Calculated properties

Within r²SCAN+rVV10 on rev-vdW-DF2 geometries, an ordered monolayer of the thiol C6H5F9S (R-SH → RS* + H*, R = 1H,1H,2H,2H-perfluorohexyl, H* on a surface anion) on pristine anatase TiO$_{2}$(101) (2-molecule cell, 2.07 molecules/nm²) (remark: not checked against measurements; protons moved, so the layer isn't quite the equation's product) is found to have a reaction energy per molecule (from the uncoated surface and the gas, negative if favourable) of -1.42 eV.

An ordered monolayer of the carboxylic acid C7H5F9O2 (R-COOH → RCOO* + ½ H2, R = 1H,1H,2H,2H-perfluorohexyl) on (110) face of bare tantalum (1-molecule cell, 3.26 molecules/nm²) was studied in rev-vdW-DF2 (remark: not checked against measurements; a carboxylate has bent over, and binds through its carbon too), where its reaction energy per molecule (from the uncoated surface and the gas, negative if favourable) equals -4.09 eV and its reaction energy per area (from the uncoated surface and the gas, negative if favourable) equals -13.3 eV/nm².

An ordered monolayer of the thiol C4H10S (R-SH → RS* + ½ H2, R = butyl) on (0001) face of bare titanium (2-molecule cell, 3.85 molecules/nm²) was studied in rev-vdW-DF2 (remark: not checked against measurements; r2SCAN+rVV10's magnetism here may be an artefact; without spin, though the layer may be magnetic), where its reaction energy per molecule (from the uncoated surface and the gas, negative if favourable) equals -3.16 eV and its reaction energy per area (from the uncoated surface and the gas, negative if favourable) equals -12.2 eV/nm².

An ordered monolayer of the carboxylic acid C3H6O2 (R-COOH → RCOO* + ½ H2, R = ethyl) on (111) face of bare platinum (2-molecule cell, 4.28 molecules/nm²) was studied in r²SCAN+rVV10 on rev-vdW-DF2 geometries (remark: not checked against measurements), where its reaction energy per molecule (from the uncoated surface and the gas, negative if favourable) equals -0.59 eV and its work function of the uncoated surface equals 5.84 eV.

Within BEEF-vdW on rev-vdW-DF2 geometries, an ordered monolayer of the carboxylic acid C3H6O2 (R-COOH → RCOO* + H*, R = ethyl, H* on a surface anion) on adsorbate-free rutile-type SnO$_{2}$(110) (2-molecule cell, 3.11 molecules/nm²) (remark: not checked against measurements; sensitive to the slab's thickness) is found to have a reaction energy per molecule (from the uncoated surface and the gas, negative if favourable) of -2.10 eV.

Within BEEF-vdW on rev-vdW-DF2 geometries, an ordered monolayer of the silanetriol C6H8O3Si (O-H* + R-Si(OH)3 → O-Si(OH)2R* + H2O, R = phenyl) on 4H-SiC(0001) with one OH on every top-layer Si atom (2-molecule cell, 4.07 molecules/nm²) (remark: not checked against measurements; on the hexagonally stacked one of this polytype's two terraces; the silanes aren't cross-linked) is found to have a reaction energy per molecule (from the uncoated surface and the gas, negative if favourable) of 0.29 eV.

An ordered monolayer of the alcohol C10H5F17O (R-OH → RO* + H*, R = 1H,1H,2H,2H-perfluorodecyl, H* on a surface anion) on bare monoclinic ZrO2(001) (2.48 molecules per nm², 2 per cell) was studied in optB88-vdW on rev-vdW-DF2 geometries (remark: not checked against measurements; the surface may rebuild to a lower form), where its reaction energy per molecule (from the uncoated surface and the gas, negative if favourable) equals -3.24 eV.

Within optB88-vdW on rev-vdW-DF2 geometries, an ordered monolayer of the carboxylic acid C7H5F9O2 (R-COOH → RCOO* + ½ H2, R = 1H,1H,2H,2H-perfluorohexyl) on (111) face of bare rhodium (1-molecule cell, 2.68 molecules/nm²) (remark: not checked against measurements) is found to have a reaction energy per molecule (from the uncoated surface and the gas, negative if favourable) of -1.57 eV.